Computed values

With RPA@r²SCAN, we obtain for hexagonal Co₂Ge (remark: doubtful: a missing or small moment may come from starting with too little spin, or none) an E_f of 0.00 eV atom⁻¹.
With HSE06, we obtain for ordered Cs₀.₅K₀.₅MgSb₀.₇₅As₀.₂₅ in I4mm an E_f of -0.69 eV atom⁻¹.
Calculations on YAu₄ in I4/mmm with vdW-DF-cx yield an E_f of -0.50 eV atom⁻¹.
Calculations on Ru₂CuZn in P4mm with r²SCAN+rVV10 yield an E_f of 0.00 eV atom⁻¹.